First-principles data

[TM] MgSc3O in Cmcm: theoretical electronic band gap = 0.00 eV
[HSE06] CdHgSeTe in #31, with the lattice vectors of HgZnSeTe: theoretical electronic band gap = 0.71 eV
[SCAN] CsHgScF6 in P312, on the lattice of CsHgGaF6: theoretical electronic band gap = 4.13 eV
[TPSS] CdSn4S4Te in #87: theoretical electronic band gap = 0.21 eV